Computed values

formula, symmetry, functional, electronic density of states near the Fermi level (within about 0.4 eV) [states/eV per atom]
AlTaZrC, "P-3m1, #164", DFT (PBEsol), 0.360
Sn3SiC4, "P3m1, #156", DFT-LDA, 0.212